AlCu2BSe4 (I-4) was studied in AMSET without the carriers' screening of phonons (r2SCAN's bands fitted to HSE06's, with spin-orbit coupling), where its p-type carrier mobility at 600 K computed with AMSET equals 34 cm² V⁻¹ s⁻¹, its AMSET power factor S²σ at optimal hole doping at 600 K equals 18.0 μW/(cm K²), its AMSET-predicted Seebeck coefficient α at nh = 10¹⁹ cm⁻³ and T = 600 K equals 415 uV/K, its dimensionless figure of merit at 600 K, optimized over hole concentration, for an assumed phonon thermal conductivity equals 0.65, its second-best-axis μp at 600 K computed with AMSET equals 31 cm² V⁻¹ s⁻¹ and its polar optical phonon scattering rate of holes in the pure crystal at 600 K equals 63.8 per ps. Within AMSET without the carriers' screening of phonons (r2SCAN's bands fitted to HSE06's, with spin-orbit coupling), CuLaTeS (P21/c) is found to have a p-type carrier mobility at 600 K computed with AMSET of 21 cm² V⁻¹ s⁻¹, an AMSET power factor S²σ at optimal hole doping at 600 K of 9.0 μW/(cm K²), an AMSET-predicted Seebeck coefficient α at nh = 10¹⁹ cm⁻³ and T = 600 K of 305 uV/K, a dimensionless figure of merit at 600 K, optimized over hole concentration, for an assumed phonon thermal conductivity of 0.30, a second-best-axis μp at 600 K computed with AMSET of 22 cm² V⁻¹ s⁻¹ and a polar optical phonon scattering rate of holes in the pure crystal at 600 K of 142.8 per ps. MgCN2 (R-3m) was studied in AMSET without the carriers' screening of phonons (r2SCAN's bands fitted to HSE06's, with spin-orbit coupling), where its p-type carrier mobility at 600 K computed with AMSET equals 2 cm² V⁻¹ s⁻¹, its AMSET power factor S²σ at optimal hole doping at 600 K equals 4.6 μW/(cm K²), its AMSET-predicted Seebeck coefficient α at nh = 10¹⁹ cm⁻³ and T = 600 K equals 496 uV/K, its dimensionless figure of merit at 600 K, optimized over hole concentration, for an assumed phonon thermal conductivity equals 0.22, its second-best-axis μp at 600 K computed with AMSET equals 2 cm² V⁻¹ s⁻¹ and its polar optical phonon scattering rate of holes in the pure crystal at 600 K equals 514.2 per ps. Within AMSET without the carriers' screening of phonons (r2SCAN's bands fitted to HSE06's, with spin-orbit coupling), GaInZnTe4 (I-4) is found to have a p-type carrier mobility at 600 K computed with AMSET of 35 cm² V⁻¹ s⁻¹, an AMSET power factor S²σ at optimal hole doping at 600 K of 14.6 μW/(cm K²), an AMSET-predicted Seebeck coefficient α at nh = 10¹⁹ cm⁻³ and T = 600 K of 368 uV/K, a dimensionless figure of merit at 600 K, optimized over hole concentration, for an assumed phonon thermal conductivity of 0.59, a second-best-axis μp at 600 K computed with AMSET of 35 cm² V⁻¹ s⁻¹ and a polar optical phonon scattering rate of holes in the pure crystal at 600 K of 82.3 per ps. Within AMSET without the carriers' screening of phonons (r2SCAN's bands fitted to HSE06's, with spin-orbit coupling), NaGaS2 (I-42d) is found to have a p-type carrier mobility at 600 K computed with AMSET of 3 cm² V⁻¹ s⁻¹, an AMSET power factor S²σ at optimal hole doping at 600 K of 1.6 μW/(cm K²), an AMSET-predicted Seebeck coefficient α at nh = 10¹⁹ cm⁻³ and T = 600 K of 381 uV/K, a dimensionless figure of merit at 600 K, optimized over hole concentration, for an assumed phonon thermal conductivity of 0.09, a second-best-axis μp at 600 K computed with AMSET of 2 cm² V⁻¹ s⁻¹ and a polar optical phonon scattering rate of holes in the pure crystal at 600 K of 390.7 per ps. Within AMSET without the carriers' screening of phonons (r2SCAN's bands fitted to HSE06's, with spin-orbit coupling), Bi3InTe6 (R3m) is found to have a p-type carrier mobility at 600 K computed with AMSET of 56 cm² V⁻¹ s⁻¹, an AMSET power factor S²σ at optimal hole doping at 600 K of 4.3 μW/(cm K²), an AMSET-predicted Seebeck coefficient α at nh = 10¹⁹ cm⁻³ and T = 600 K of 78 uV/K, a dimensionless figure of merit at 600 K, optimized over hole concentration, for an assumed phonon thermal conductivity of 0.16, a second-best-axis μp at 600 K computed with AMSET of 65 cm² V⁻¹ s⁻¹ and a polar optical phonon scattering rate of holes in the pure crystal at 600 K of 98.5 per ps. Within AMSET without the carriers' screening of phonons (r2SCAN's bands fitted to HSE06's, with spin-orbit coupling), NaAs (P212121) is found to have a p-type carrier mobility at 600 K computed with AMSET of 6 cm² V⁻¹ s⁻¹, an AMSET power factor S²σ at optimal hole doping at 600 K of 3.4 μW/(cm K²), an AMSET-predicted Seebeck coefficient α at nh = 10¹⁹ cm⁻³ and T = 600 K of 399 uV/K, a dimensionless figure of merit at 600 K, optimized over hole concentration, for an assumed phonon thermal conductivity of 0.19, a second-best-axis μp at 600 K computed with AMSET of 6 cm² V⁻¹ s⁻¹ and a polar optical phonon scattering rate of holes in the pure crystal at 600 K of 285.9 per ps. Be2TeSe (I-42d) was studied in AMSET without the carriers' screening of phonons (r2SCAN's bands fitted to HSE06's, with spin-orbit coupling), where its p-type carrier mobility at 600 K computed with AMSET equals 55 cm² V⁻¹ s⁻¹, its AMSET power factor S²σ at optimal hole doping at 600 K equals 17.3 μW/(cm K²), its AMSET-predicted Seebeck coefficient α at nh = 10¹⁹ cm⁻³ and T = 600 K equals 368 uV/K, its dimensionless figure of merit at 600 K, optimized over hole concentration, for an assumed phonon thermal conductivity equals 0.63, its second-best-axis μp at 600 K computed with AMSET equals 54 cm² V⁻¹ s⁻¹ and its polar optical phonon scattering rate of holes in the pure crystal at 600 K equals 47.7 per ps. skutterudite Rh2Ge3S3 was studied in AMSET without the carriers' screening of phonons (r2SCAN's bands fitted to HSE06's, with spin-orbit coupling), where its p-type carrier mobility at 600 K computed with AMSET equals 117 cm² V⁻¹ s⁻¹, its AMSET power factor S²σ at optimal hole doping at 600 K equals 11.1 μW/(cm K²), its AMSET-predicted Seebeck coefficient α at nh = 10¹⁹ cm⁻³ and T = 600 K equals 239 uV/K, its dimensionless figure of merit at 600 K, optimized over hole concentration, for an assumed phonon thermal conductivity equals 0.46, its second-best-axis μp at 600 K computed with AMSET equals 113 cm² V⁻¹ s⁻¹ and its polar optical phonon scattering rate of holes in the pure crystal at 600 K equals 45.0 per ps. BeHgSe2 (I-42d) was studied in AMSET without the carriers' screening of phonons (r2SCAN's bands fitted to HSE06's, with spin-orbit coupling), where its p-type carrier mobility at 600 K computed with AMSET equals 9 cm² V⁻¹ s⁻¹, its AMSET power factor S²σ at optimal hole doping at 600 K equals 7.9 μW/(cm K²), its AMSET-predicted Seebeck coefficient α at nh = 10¹⁹ cm⁻³ and T = 600 K equals 409 uV/K, its dimensionless figure of merit at 600 K, optimized over hole concentration, for an assumed phonon thermal conductivity equals 0.34, its second-best-axis μp at 600 K computed with AMSET equals 8 cm² V⁻¹ s⁻¹ and its polar optical phonon scattering rate of holes in the pure crystal at 600 K equals 262.4 per ps. Within AMSET without the carriers' screening of phonons (r2SCAN's bands fitted to HSE06's, with spin-orbit coupling), chalcopyrite GaCuS2 is found to have a p-type carrier mobility at 600 K computed with AMSET of 16 cm² V⁻¹ s⁻¹, an AMSET power factor S²σ at optimal hole doping at 600 K of 23.0 μW/(cm K²), an AMSET-predicted Seebeck coefficient α at nh = 10¹⁹ cm⁻³ and T = 600 K of 463 uV/K, a dimensionless figure of merit at 600 K, optimized over hole concentration, for an assumed phonon thermal conductivity of 0.71, a second-best-axis μp at 600 K computed with AMSET of 15 cm² V⁻¹ s⁻¹ and a polar optical phonon scattering rate of holes in the pure crystal at 600 K of 102.9 per ps. Ca4Ag2O7 (P21/c) was studied in AMSET without the carriers' screening of phonons (r2SCAN's bands fitted to HSE06's, with spin-orbit coupling), where its p-type carrier mobility at 600 K computed with AMSET equals 5 cm² V⁻¹ s⁻¹, its AMSET power factor S²σ at optimal hole doping at 600 K equals 3.9 μW/(cm K²), its AMSET-predicted Seebeck coefficient α at nh = 10¹⁹ cm⁻³ and T = 600 K equals 420 uV/K, its dimensionless figure of merit at 600 K, optimized over hole concentration, for an assumed phonon thermal conductivity equals 0.21, its second-best-axis μp at 600 K computed with AMSET equals 6 cm² V⁻¹ s⁻¹ and its polar optical phonon scattering rate of holes in the pure crystal at 600 K equals 297.7 per ps. Within AMSET without the carriers' screening of phonons (r2SCAN's bands fitted to HSE06's, with spin-orbit coupling), Cu2PbO2 (C2/c) (temperature: 600, bands: hse06, carriers: holes, doping: 19) is found to have a p-type carrier mobility at 600 K computed with AMSET of 1 cm² V⁻¹ s⁻¹, a second-best-axis μp at 600 K computed with AMSET of 1 cm² V⁻¹ s⁻¹, a Fröhlich scattering fraction for holes in the impurity-free crystal at 600 K of 95 %, a polar optical phonon scattering rate of holes in the pure crystal at 600 K of 479.9 per ps, a μh (p = 10¹⁹ cm⁻³, 600 K, AMSET) of 1 cm² V⁻¹ s⁻¹ and a p-type conductivity at p = 10¹⁹ cm⁻³ and 600 K (AMSET) of 2 S/cm. Within AMSET without the carriers' screening of phonons (r2SCAN's bands fitted to HSE06's, with spin-orbit coupling), SbPO4 (P21/m) is found to have a p-type carrier mobility at 600 K computed with AMSET of 3 cm² V⁻¹ s⁻¹, an AMSET power factor S²σ at optimal hole doping at 600 K of 2.9 μW/(cm K²), an AMSET-predicted Seebeck coefficient α at nh = 10¹⁹ cm⁻³ and T = 600 K of 421 uV/K, a dimensionless figure of merit at 600 K, optimized over hole concentration, for an assumed phonon thermal conductivity of 0.15, a second-best-axis μp at 600 K computed with AMSET of 4 cm² V⁻¹ s⁻¹ and a polar optical phonon scattering rate of holes in the pure crystal at 600 K of 526.6 per ps. orthorhombic SnZnN2 (Pna21) (temperature: 600, carriers: holes, doping: 19) was studied in AMSET, without screening, in r2SCAN with spin-orbit coupling, where its p-type carrier mobility at 600 K computed with AMSET equals 9 cm² V⁻¹ s⁻¹, its AMSET-predicted Seebeck coefficient α at nh = 10¹⁹ cm⁻³ and T = 600 K equals 481 uV/K and its AMSET power factor S²σ at optimal hole doping at 600 K equals 16.2 μW/(cm K²). Within AMSET without the carriers' screening of phonons (r2SCAN's bands fitted to HSE06's, without spin-orbit coupling), Ga2Ag2SeS3 (C2) (temperature: 600, bands: hse06, carriers: holes, doping: 19) is found to have a p-type carrier mobility at 600 K computed with AMSET of 7 cm² V⁻¹ s⁻¹, a second-best-axis μp at 600 K computed with AMSET of 6 cm² V⁻¹ s⁻¹, a Fröhlich scattering fraction for holes in the impurity-free crystal at 600 K of 91 %, a polar optical phonon scattering rate of holes in the pure crystal at 600 K of 203.4 per ps, a μh (p = 10¹⁹ cm⁻³, 600 K, AMSET) of 6 cm² V⁻¹ s⁻¹ and a p-type conductivity at p = 10¹⁹ cm⁻³ and 600 K (AMSET) of 9 S/cm. Within AMSET without the carriers' screening of phonons (r2SCAN's bands fitted to HSE06's, with spin-orbit coupling), BaAg4Se3 (Cmcm) is found to have a p-type carrier mobility at 600 K computed with AMSET of 17 cm² V⁻¹ s⁻¹, an AMSET power factor S²σ at optimal hole doping at 600 K of 3.7 μW/(cm K²), an AMSET-predicted Seebeck coefficient α at nh = 10¹⁹ cm⁻³ and T = 600 K of 302 uV/K, a dimensionless figure of merit at 600 K, optimized over hole concentration, for an assumed phonon thermal conductivity of 0.20, a second-best-axis μp at 600 K computed with AMSET of 6 cm² V⁻¹ s⁻¹ and a polar optical phonon scattering rate of holes in the pure crystal at 600 K of 260.6 per ps. Within AMSET without the carriers' screening of phonons (r2SCAN's bands fitted to HSE06's, with spin-orbit coupling), La2OSe2 (P21/c) is found to have a p-type carrier mobility at 600 K computed with AMSET of 2 cm² V⁻¹ s⁻¹, an AMSET power factor S²σ at optimal hole doping at 600 K of 2.3 μW/(cm K²), an AMSET-predicted Seebeck coefficient α at nh = 10¹⁹ cm⁻³ and T = 600 K of 430 uV/K, a dimensionless figure of merit at 600 K, optimized over hole concentration, for an assumed phonon thermal conductivity of 0.13, a second-best-axis μp at 600 K computed with AMSET of 1 cm² V⁻¹ s⁻¹ and a polar optical phonon scattering rate of holes in the pure crystal at 600 K of 497.5 per ps. Within AMSET without the carriers' screening of phonons (r2SCAN's bands fitted to HSE06's, with spin-orbit coupling), Ag3K2RbAs2 (R-3m) is found to have a p-type carrier mobility at 600 K computed with AMSET of 8 cm² V⁻¹ s⁻¹, an AMSET power factor S²σ at optimal hole doping at 600 K of 7.9 μW/(cm K²), an AMSET-predicted Seebeck coefficient α at nh = 10¹⁹ cm⁻³ and T = 600 K of 395 uV/K, a dimensionless figure of merit at 600 K, optimized over hole concentration, for an assumed phonon thermal conductivity of 0.29, a second-best-axis μp at 600 K computed with AMSET of 9 cm² V⁻¹ s⁻¹ and a polar optical phonon scattering rate of holes in the pure crystal at 600 K of 232.8 per ps. PtLi2O2 (Immm) was studied in AMSET without the carriers' screening of phonons (r2SCAN's bands fitted to HSE06's, with spin-orbit coupling), where its p-type carrier mobility at 600 K computed with AMSET equals 2 cm² V⁻¹ s⁻¹, its AMSET power factor S²σ at optimal hole doping at 600 K equals 5.9 μW/(cm K²), its AMSET-predicted Seebeck coefficient α at nh = 10¹⁹ cm⁻³ and T = 600 K equals 555 uV/K, its dimensionless figure of merit at 600 K, optimized over hole concentration, for an assumed phonon thermal conductivity equals 0.31, its second-best-axis μp at 600 K computed with AMSET equals 2 cm² V⁻¹ s⁻¹ and its polar optical phonon scattering rate of holes in the pure crystal at 600 K equals 405.3 per ps. Within AMSET without the carriers' screening of phonons (r2SCAN's bands fitted to HSE06's, with spin-orbit coupling), Y2TeSe2 (Immm) is found to have a p-type carrier mobility at 600 K computed with AMSET of 12 cm² V⁻¹ s⁻¹, an AMSET power factor S²σ at optimal hole doping at 600 K of 6.9 μW/(cm K²), an AMSET-predicted Seebeck coefficient α at nh = 10¹⁹ cm⁻³ and T = 600 K of 360 uV/K, a dimensionless figure of merit at 600 K, optimized over hole concentration, for an assumed phonon thermal conductivity of 0.31, a second-best-axis μp at 600 K computed with AMSET of 13 cm² V⁻¹ s⁻¹ and a polar optical phonon scattering rate of holes in the pure crystal at 600 K of 246.4 per ps. Cd3Te2Se (Cc) (temperature: 600, bands: hse06, carriers: holes, doping: 19) was studied in AMSET without the carriers' screening of phonons (r2SCAN's bands fitted to HSE06's, with spin-orbit coupling), where its p-type carrier mobility at 600 K computed with AMSET equals 18 cm² V⁻¹ s⁻¹, its second-best-axis μp at 600 K computed with AMSET equals 16 cm² V⁻¹ s⁻¹, its Fröhlich scattering fraction for holes in the impurity-free crystal at 600 K equals 94 %, its polar optical phonon scattering rate of holes in the pure crystal at 600 K equals 139.6 per ps, its μh (p = 10¹⁹ cm⁻³, 600 K, AMSET) equals 16 cm² V⁻¹ s⁻¹ and its p-type conductivity at p = 10¹⁹ cm⁻³ and 600 K (AMSET) equals 25 S/cm. Within AMSET without the carriers' screening of phonons (r2SCAN's bands fitted to HSE06's, with spin-orbit coupling), ZnMg2LaP3 (P63/mmc) is found to have a p-type carrier mobility at 600 K computed with AMSET of 12 cm² V⁻¹ s⁻¹, an AMSET power factor S²σ at optimal hole doping at 600 K of 8.2 μW/(cm K²), an AMSET-predicted Seebeck coefficient α at nh = 10¹⁹ cm⁻³ and T = 600 K of 396 uV/K, a dimensionless figure of merit at 600 K, optimized over hole concentration, for an assumed phonon thermal conductivity of 0.38, a second-best-axis μp at 600 K computed with AMSET of 17 cm² V⁻¹ s⁻¹ and a polar optical phonon scattering rate of holes in the pure crystal at 600 K of 207.9 per ps. Cd4HgS5 (R3m) was studied in AMSET without the carriers' screening of phonons (r2SCAN's bands fitted to HSE06's, with spin-orbit coupling), where its p-type carrier mobility at 600 K computed with AMSET equals 5 cm² V⁻¹ s⁻¹, its AMSET power factor S²σ at optimal hole doping at 600 K equals 4.7 μW/(cm K²), its AMSET-predicted Seebeck coefficient α at nh = 10¹⁹ cm⁻³ and T = 600 K equals 437 uV/K, its dimensionless figure of merit at 600 K, optimized over hole concentration, for an assumed phonon thermal conductivity equals 0.23, its second-best-axis μp at 600 K computed with AMSET equals 7 cm² V⁻¹ s⁻¹ and its polar optical phonon scattering rate of holes in the pure crystal at 600 K equals 292.8 per ps.